When the reaction Ru(C6H6)(chd)* → Ru(cyclo[CH2CHCHCHCHCH])(C6H6)* + H* on Al-terminated RuAl(100) precovered with 1.9 CH3CH(CH2)CH3 per nm² (1.61 nm² cell, chd: 1,3-cyclohexadiene) is calculated with rev-vdW-DF2 (remark: this method missed its lab check on clean surfaces' barriers), the reaction barrier measured from the adsorbed reactant is 1.09 eV and the ETS − E(gas-phase reactant) is 0.31 eV.
We ran RPBE//rev-vdW-DF2 on the surface reaction CoH(PF3)4* → Co(PF3)4* + H* on silicon-terminated CoSi2(111) precovered with 2.7 N(CH3)2/nm² (A = 1.49 nm²) (remark: the reactant is unbound in this method, so this means little) and found that its reaction barrier measured from the adsorbed reactant is 0.47 eV.
We ran rev-vdW-DF2 on *HCN → *CH + *N on NiAl(100) (Al-terminated) (remark: this method missed its lab check) and found that its reaction barrier measured from the adsorbed reactant is 1.35 eV and its ETS − E(gas-phase reactant) is -1.10 eV.
We ran rev-vdW-DF2 on the splitting of surface-bound CH3CH2I into surface-bound CH3CHI and one H adatom on Ru(0001) with C6H5C2H5 preadsorbed at an areal density of 1.3 nm⁻² (1.59 nm² cell, PhEt: ethylbenzene) (remark: this method missed its lab check on clean surfaces' barriers; further bonds break past the saddle; the top lies below the separated reactants or products) and found that its reaction barrier measured from the adsorbed reactant is 0.94 eV.